{"compound": "W5CrLa36O72", "space_group": "P-1, No. 2", "method": "DFT-r2SCAN", "crystallographic density Dx [g/cm3]": 6.50, "energy above the lowest-energy combination of other phases [meV/atom]": 23, "atomisation energy per atom [eV/atom]": 6.87}
{"compound": "IrNb15C8", "space_group": "Cm, No. 8", "method": "DFT-PBEsol", "crystallographic density Dx [g/cm3]": 8.55, "energy above the lowest-energy combination of other phases [meV/atom]": 98, "DOS at the Fermi level [per eV per atom]": 0.41}
{"compound": "RbSm2CuSe4", "space_group": "Cmcm", "method": "DFT-r2SCAN", "crystallographic density Dx [g/cm3]": 5.77, "energy above the lowest-energy combination of other phases [meV/atom]": -25}
{"compound": "DyMgPd", "space_group": "P-62m", "method": "DFT-r2SCAN", "crystallographic density Dx [g/cm3]": 7.59, "energy above the lowest-energy combination of other phases [meV/atom]": -14, "DOS at the Fermi level [per eV per atom]": 0.80}
{"compound": "HfTe", "space_group": "R-3m, No. 166", "method": "r2SCAN+rVV10", "crystallographic density Dx [g/cm3]": 9.03, "energy above the lowest-energy combination of other phases [meV/atom]": 408, "atomisation energy per atom [eV/atom]": 5.00, "DOS at the Fermi level [per eV per atom]": 1.07}
{"compound": "LaPdIn2", "space_group": "Cmcm", "method": "DFT-r2SCAN", "crystallographic density Dx [g/cm3]": 8.27, "energy above the lowest-energy combination of other phases [meV/atom]": 4, "atomisation energy per atom [eV/atom]": 3.98, "DOS at the Fermi level [per eV per atom]": 0.79}
{"compound": "Ag3BiSe4", "space_group": "Cm", "method": "r2SCAN+rVV10", "crystallographic density Dx [g/cm3]": 7.47, "energy above the lowest-energy combination of other phases [meV/atom]": 94, "atomisation energy per atom [eV/atom]": 2.98}
{"compound": "MgTiMo(PO4)3", "space_group": "R3c", "method": "r2SCAN+U", "crystallographic density Dx [g/cm3]": 3.35, "energy above the lowest-energy combination of other phases [meV/atom]": 34}
{"compound": "BaBS3", "space_group": "P21/c", "method": "DFT-r2SCAN", "crystallographic density Dx [g/cm3]": 2.89, "energy above the lowest-energy combination of other phases [meV/atom]": 39, "atomisation energy per atom [eV/atom]": 4.68}
{"compound": "rock salt yttrium antimonide", "space_group": "Fm-3m, No. 225", "method": "r2SCAN+rVV10", "crystallographic density Dx [g/cm3]": 5.92, "energy above the lowest-energy combination of other phases [meV/atom]": -293, "atomisation energy per atom [eV/atom]": 4.97, "DOS at the Fermi level [per eV per atom]": 0.11, "observed": "density 5.97 g/cm³ (298 K), cohesive energy 911 kJ/mol (heats of formation)"}
{"compound": "SrCaSn", "space_group": "Pnma", "method": "DFT-r2SCAN", "crystallographic density Dx [g/cm3]": 3.90, "energy above the lowest-energy combination of other phases [meV/atom]": -36, "atomisation energy per atom [eV/atom]": 3.19}
{"compound": "ordered Zr0.5Ti0.5Te2", "space_group": "P2/m, No. 10", "method": "r2SCAN+rVV10", "crystallographic density Dx [g/cm3]": 6.18, "energy above the lowest-energy combination of other phases [meV/atom]": 15, "atomisation energy per atom [eV/atom]": 4.41, "DOS at the Fermi level [per eV per atom]": 0.33}
{"compound": "Fe2ThSi2", "space_group": "I4/mmm, No. 139", "system": "spin-restricted", "method": "DFT-r2SCAN", "crystallographic density Dx [g/cm3]": 8.54, "atomisation energy per atom [eV/atom]": 5.43, "DOS at the Fermi level [per eV per atom]": 0.65}
{"compound": "Ca3ScGaSi3O12", "space_group": "Ia-3", "method": "r2SCAN+U", "crystallographic density Dx [g/cm3]": 3.82, "energy above the lowest-energy combination of other phases [meV/atom]": 5}
{"compound": "V3Fe2CuO12", "space_group": "P-1, No. 2", "method": "r2SCAN+U", "crystallographic density Dx [g/cm3]": 3.73, "energy above the lowest-energy combination of other phases [meV/atom]": 31}
{"compound": "CoMn2Ge", "space_group": "Imm2, No. 44", "method": "DFT-r2SCAN", "crystallographic density Dx [g/cm3]": 7.63, "energy above the lowest-energy combination of other phases [meV/atom]": 92, "atomisation energy per atom [eV/atom]": 3.89, "DOS at the Fermi level [per eV per atom]": 0.56}
{"compound": "Re4InC14O14I3", "space_group": "C2/c, No. 15", "method": "r2SCAN+rVV10", "crystallographic density Dx [g/cm3]": 4.13, "energy above the lowest-energy combination of other phases [meV/atom]": 272, "atomisation energy per atom [eV/atom]": 5.89}
{"compound": "Ga3Zn2Y2", "space_group": "Cmcm, No. 63", "method": "DFT-r2SCAN", "crystallographic density Dx [g/cm3]": 6.35, "energy above the lowest-energy combination of other phases [meV/atom]": 7, "atomisation energy per atom [eV/atom]": 3.46, "DOS at the Fermi level [per eV per atom]": 0.27}
{"compound": "monazite-type CaSO4", "space_group": "P21/c", "method": "DFT-r2SCAN", "crystallographic density Dx [g/cm3]": 3.17, "energy above the lowest-energy combination of other phases [meV/atom]": 14, "atomisation energy per atom [eV/atom]": 5.11, "observed": "CaSO4 (CaSO4 II (anhydrite), Cmcm): density 2.96 g/cm³; CaSO4 (Cmcm): cohesive energy 2887.8 kJ/mol (298 K, enthalpy of atomisation at 298.15 K)"}
{"compound": "AlHf2", "space_group": "I4/mcm, No. 140", "method": "DFT-r2SCAN", "crystallographic density Dx [g/cm3]": 10.50, "energy above the lowest-energy combination of other phases [meV/atom]": 37, "atomisation energy per atom [eV/atom]": 5.75, "DOS at the Fermi level [per eV per atom]": 0.87, "observed": "density 10.283 g/cm³ (X-ray)"}
{"compound": "PtS", "space_group": "P42/m", "method": "r2SCAN+rVV10", "crystallographic density Dx [g/cm3]": 11.08, "energy above the lowest-energy combination of other phases [meV/atom]": 15, "atomisation energy per atom [eV/atom]": 5.10, "observed": "PtS (P42/mmc): cohesive energy 921 kJ/mol (heats of formation); PtS (tetragonal, P42/mmc): density 10.25 g/cm³ (298 K)"}
{"compound": "KInTe2", "space_group": "I4/mcm", "system": "no spin", "method": "r2SCAN+rVV10", "crystallographic density Dx [g/cm3]": 5.01, "atomisation energy per atom [eV/atom]": 3.03}
{"compound": "CaGa2O4 (calcium gallate)", "space_group": "P2_1, No. 4", "method": "DFT-r2SCAN", "crystallographic density Dx [g/cm3]": 4.29, "energy above the lowest-energy combination of other phases [meV/atom]": 14, "atomisation energy per atom [eV/atom]": 5.18}
{"compound": "Zn16Y2Li", "space_group": "R3m, No. 160", "method": "r2SCAN+rVV10", "crystallographic density Dx [g/cm3]": 7.04, "energy above the lowest-energy combination of other phases [meV/atom]": 2, "atomisation energy per atom [eV/atom]": 2.25, "DOS at the Fermi level [per eV per atom]": 0.29}
{"compound": "CuBaN", "space_group": "C2/c, No. 15", "method": "DFT-r2SCAN", "crystallographic density Dx [g/cm3]": 5.76, "energy above the lowest-energy combination of other phases [meV/atom]": -37, "atomisation energy per atom [eV/atom]": 4.06}
{"compound": "Ti4GeC3 MAX phase", "method": "DFT-r2SCAN", "crystallographic density Dx [g/cm3]": 5.31, "energy above the lowest-energy combination of other phases [meV/atom]": -3, "atomisation energy per atom [eV/atom]": 6.64, "DOS at the Fermi level [per eV per atom]": 0.30}
{"compound": "Mg2BaO3", "space_group": "Cmc2_1, No. 36", "system": "spin-restricted", "method": "DFT-r2SCAN", "crystallographic density Dx [g/cm3]": 4.25}
{"compound": "CrV5", "space_group": "Cmmm, No. 65", "method": "DFT-r2SCAN", "crystallographic density Dx [g/cm3]": 6.51, "atomisation energy per atom [eV/atom]": 4.46, "DOS at the Fermi level [per eV per atom]": 1.26}
{"compound": "langasite-type BNGS", "method": "DFT-r2SCAN", "crystallographic density Dx [g/cm3]": 5.02, "energy above the lowest-energy combination of other phases [meV/atom]": -14, "atomisation energy per atom [eV/atom]": 5.90}
{"compound": "GaZr4N2", "space_group": "P6_3/mmc, No. 194", "method": "DFT-r2SCAN", "crystallographic density Dx [g/cm3]": 6.76, "energy above the lowest-energy combination of other phases [meV/atom]": 127, "atomisation energy per atom [eV/atom]": 6.30, "DOS at the Fermi level [per eV per atom]": 0.40}
{"compound": "ScPd2In4", "space_group": "P4/mmm", "method": "DFT-r2SCAN", "crystallographic density Dx [g/cm3]": 8.33, "energy above the lowest-energy combination of other phases [meV/atom]": 19, "atomisation energy per atom [eV/atom]": 3.69, "DOS at the Fermi level [per eV per atom]": 0.37}
{"compound": "Mo2SbS2", "space_group": "P2_1/m, No. 11", "method": "DFT-r2SCAN", "crystallographic density Dx [g/cm3]": 6.53, "energy above the lowest-energy combination of other phases [meV/atom]": -7, "atomisation energy per atom [eV/atom]": 4.55, "DOS at the Fermi level [per eV per atom]": 0.36}